Computed values

We ran AM05 on NaYS2 (R3m) and found that its computed smallest direct gap is 2.941 eV.
We ran DFT-HSE06 on Ba2LaRuO6 (P-1) (remark: not the ground state; without LO-TO splitting) and found that its highest zone-center phonon is 759 cm-1.
When Cd2SeTe (R-3m) is calculated with HSEsol, the volume is 24.5 Å³/atom.
We ran PET-OMAD-S (machine-learned potential) on NaCl-type SrO (-2.4% isotropic strain within the (110) plane) and found that its energy relative to the unstrained cell is 11.30 meV/atom and its mean in-plane stress, positive in tension is -4.641 GPa.
When InMnVH6 (P312) is calculated with DFT-r2SCAN (remark: doubtful: the cell isn't fully relaxed), the volume is 11.0 Å³/atom.
We ran DFT-PBEsol on SrThCl6 (R-3) and found that its elastic constant C33 is 18.10 GPa, its elastic constant C44 is 9.62 GPa, its longitudinal speed of sound in a polycrystal is 2.150 km/s, its transverse speed of sound in a polycrystal is 1.284 km/s and its elastic Debye temperature is 133.0 K.
When NaAgO2 (C2/c) is calculated with r2SCANh, the computed smallest direct gap is 2.765 eV.
We ran PET-OMAD-S+D3(BJ) (machine-learned potential) on In2Se5S (P1) and found that its lowest optical phonon at the zone centre (negative if imaginary) is 38.48 cm⁻¹.